Simulation summary

crystal  symmetry  case  functional  remark  result
Co substitutional at the Mo site of freestanding single-layer 2H-MoS2  -  -  DFT-HSE06  such values missed their lab check  transition level ε(0/-) measured from the VBM 1.38 eV; transition level ε(0/-) measured down from the CBM 0.85 eV; defect level ε(0/-1) with respect to the vacuum level -5.00 eV; transition level ε(-/2-) measured from the VBM 2.32 eV; transition level ε(-/2-) measured down from the CBM -0.10 eV; defect level ε(-1/-2) with respect to the vacuum level -4.06 eV
reduced-density amorphous InGaZnO4 (ρ = 5.24 g cm⁻³)  -  In atom (bonded to 4 O and 1 H; to 5 O without the defect; 1.86 Å from the defect) at an O vacancy holding one H (charge +1; as H on metal; the missing O was bonded to 1 In and 2 Zn; nearest metals Zn at 1.8 Å, In at 2.2 Å, Zn at 2.9 Å, Ga at 3.1 Å and Ga at 3.2 Å)  DFT-r2SCAN  not checked against measurements; a learned potential made the glass; without the cell's charged background, about 0.2 eV higher per unit of positive charge; with the core hole its sign may differ  initial-state In 1s core-level shift (CLS) from the mean In binding energy in the defect-free film 0.45 eV; initial-state contribution to the In 1s binding energy shift, referenced to the same atom with no defect present 0.31 eV
4H-SiC  -  complex of a B-for-Si substitution and a F-for-C substitution (B_Si–F_C), 4H polytype, charge +2, Cs symmetry, local vibrational mode: the highest of 2, mostly of atoms other than the defect's B and F, in a phonon gap  HSE06 at r²SCAN's lattice  its lab check passed, but had no case like this  harmonic vibrational wavenumber 704 cm^-1
amorphous HfO2 with a surface OH density of 6.7 nm⁻²  -  Cl atom (in C3H7Cl2Si; bonded to Si; one of 2 alike) of reacted Si(nPr)Cl3 (split into C3H7Cl2Si (on O) and Cl (on Hf)), at a coverage of 0.84/nm²  HSE06 ΔSCF on r²SCAN+rVV10 geometries  its lab check passed, but had no case like this; one small patch, and a learned potential made the glass; other products may be lower  binding energy E_b of the chlorine 2p3/2 level with respect to the vacuum level of the surface without adsorbates (calibrated to one measured line) 204.64 eV
wurtzite ZnO  P63mc  N on O's site next to a vacancy of O, charge -1, atom: N with 4 Zn at 1.91 to 1.93 Å, part of the defect  r²SCAN ΔSCF  such values missed their lab check  N 1s core-level binding energy shift relative to substitutional N on the O site in charge state -1 0.07 eV; initial-state contribution to the N 1s core-level shift relative to substitutional N on the O site in charge state -1 0.19 eV; final-state screening term in ΔE_B(N 1s) relative to N_O(q = -1) -0.12 eV
amorphous In-Ga-Zn oxide (In:Ga:Zn = 1:4:1)  -  Ga atom (neighbours O at 1.88, 1.92, 1.93 and 2.32 Å; H at 1.53 Å; nearest metal Ga at 3.08 Å; 1.53 Å from the defect) at an O vacancy holding one H (charge -1; as H on metal; the missing O was bonded to 1 In and 2 Ga; nearest metals Ga at 1.7 Å, In at 1.8 Å, Ga at 2.3 Å, Ga at 3.2 Å and Ga at 3.3 Å)  DFT-r2SCAN  not checked against measurements; a learned potential made the glass; metals trap two of the electrons, and in HSE06 such forms are almost never as stable as charge +1; without the cell's charged background, about 0.2 eV higher per unit of positive charge; with the core hole its sign may differ  initial-state Ga 1s core-level shift (CLS) from the mean Ga binding energy in the defect-free film -0.32 eV; initial-state contribution to the Ga 1s binding energy shift, referenced to the same atom with no defect present -0.29 eV
glassy AlN  -  reaction Al-N + HF → Al-F + H-N of one molecule with one Al-N bond, at one representative 1.86 Å Al–N bond, attacked Al coordinated by 4 N, leaving N by 4 Al at 84°, 112° and 136° to that bond  PBE0-D3(BJ) on r²SCAN+rVV10 geometries  the same calculation in r2SCAN+rVV10 missed its lab check on reaction energies; a learned potential made the glass; other bonds change too; the search is unsure in glasses with a metal; the molecule falls apart with no barrier; the attacked bond doesn't fully break  ΔE_rxn (vs. free molecule + empty glass, negative = favourable) 0.00 eV
cubic diamond (C)  -  substitutional Zn impurity (Zn_C), charge state +1, 3 unpaired electrons, free-carrier scattering neglected  PBEsol (partly with r²SCAN force constants) + T-matrix and Boltzmann transport  the same calculation in r2SCAN missed its lab check on dopants that give free carriers; leaves out scattering by the defect's spin or reorientation; rough, as it's largely extrapolated to long waves; from a small supercell, whose images affect the defect strongly  300 K lattice thermal conductivity at a defect density of 1E21 cm-3 167 W/(m K)